Computed values

- alpha-CsCl(110) slab (Pm-3m), 17.2 Å film: PBE E_surf 0.2 J m-2
- ordered Sn0.5Si0.5O2(010) slab (Cmmm), 9.7 Å film: PBE (remark: doubtful: it includes the strain energy of another functional's geometry) E_surf 1.1 J m-2
- ZnSn2O5 (Cmcm), (001) surface, 5.2 Å film: PBEsol+U (remark: doubtful: it includes the strain energy of another functional's geometry) E_surf 1.9 J m-2
- CaZrCo4Si4(010) slab (C2/m), 5.7 Å film: r2SCAN (remark: doubtful: it includes the strain energy of another functional's geometry) E_surf 2.3 J m-2
- InAuSb2(11-20) slab (P3m1), 6.4 Å film: PET-OMat-S (machine-learned potential) E_surf 0.2 J m-2
- ordered Sn0.5Ge0.5Se0.5Te0.5(110) slab (P4mm), 8.9 Å film: PBE (remark: doubtful: it includes the strain energy of another functional's geometry) E_surf 0.2 J m-2
- PdCd3(111) slab (Pm-3m), 9.6 Å film: vdW-DF-cx (remark: doubtful: it includes the strain energy of another functional's geometry) E_surf 1.0 J m-2
- rutile-type RuO2(001) slab, 4.6 Å film: PBEsol E_surf 2.3 J m-2
- ordered In0.2Ga0.8P(100) slab (Imm2), 7.9 Å film: PBE E_surf 0.7 J m-2
- Zr2NbN3(010) slab (Immm), 4.5 Å film: PET-OMat-S (machine-learned potential) E_surf 1.1 J m-2
- In2Sn(010) slab (C2/m), 5.0 Å film: PET-MAD-S 1.6 (machine-learned potential) E_surf 0.4 J m-2
- rocksalt HfC(110) slab, 14.5 Å film: LDA E_surf 4.1 J m-2; vs expt.: HfC (phase not stated): mean surface energy 2.13 J/m² (1723 K, multiphase equilibrium)
- Al2CS(11-20) slab (R3m), 5.2 Å film: PBE E_surf 1.3 J m-2
- Ge2SiC(11-20) slab (P3m1), 7.1 Å film: LDA (remark: doubtful: it includes the strain energy of another functional's geometry) E_surf 0.8 J m-2
- FeTeS(100) slab (Pmn21), 3.6 Å film: SevenNet-l3i5 (machine-learned potential) E_surf 0.4 J m-2
- rutile (TiO2), (001) facet, 4.5 Å film: PBE E_surf 1.9 J m-2; vs expt.: TiO2 (rutile, P42/mnm): mean surface energy 2.2 J/m² (calorimetry)
- α2-Ti3Ga(0001) slab, 16.1 Å film: r2SCAN E_surf 2.1 J m-2
- B1 YSe(001) slab, 11.4 Å film: r2SCAN (remark: doubtful: it includes the strain energy of another functional's geometry) E_surf 0.4 J m-2
- WMo5(100) slab (P2/m), 8.2 Å film: PBE (remark: doubtful: it includes the strain energy of another functional's geometry) E_surf 3.1 J m-2
- HfCo2Si(110) slab (P4/mmm), 3.9 Å film: PET-OMat-S (machine-learned potential) E_surf 1.5 J m-2
- MoP (P-6m2), (11-20) surface, 9.6 Å film: PBEsol (remark: doubtful: it includes the strain energy of another functional's geometry) E_surf 2.7 J m-2
- Ag3Sb(100) slab (Pmmn), 7.4 Å film: PBEsol+D3 (remark: doubtful: it includes the strain energy of another functional's geometry) E_surf 1.1 J m-2
- ScZrGa2Ge2(010) slab (Amm2), 7.7 Å film: PBEsol E_surf 1.4 J m-2
- ScTlS2(11-20) slab (P63/mmc), 5.6 Å film: LDA (remark: doubtful: it includes the strain energy of another functional's geometry) E_surf 0.8 J m-2
- ordered Cd0.25Zn0.75S(010) slab (Amm2), 14.0 Å film: LDA (remark: doubtful: it includes the strain energy of another functional's geometry) E_surf 1.6 J m-2
- Ga2CS(11-20) slab (R3m), 5.3 Å film: PBEsol E_surf 1.2 J m-2
- B20 NiSi(001) slab (P213), 11.2 Å film: r2SCAN+rVV10 (remark: doubtful: it includes the strain energy of another functional's geometry) E_surf 1.2 J m-2
- ScZnAlO4(11-20) slab (R3m), 8.0 Å film: SevenNet-0 (machine-learned potential) E_surf 1.1 J m-2
- hcp Cu (P63/mmc), (0001) surface, 10.6 Å film: PBE E_surf 1.2 J m-2; vs expt.: Cu (Fm-3m): mean surface energy 1.725 J/m² (crystal-vapour)
- WAl5 (P6322), (10-10) surface, 4.3 Å film: revPBE (remark: doubtful: it includes the strain energy of another functional's geometry) E_surf 1.9 J m-2
- MgTaNbO6 (P-421m), (100) surface, 7.1 Å film: MACE-MPA-0 (machine-learned potential) E_surf 0.9 J m-2
- Hg5Se2Te3 (Imm2), (100) surface, 6.9 Å film: PBE E_surf 0.1 J m-2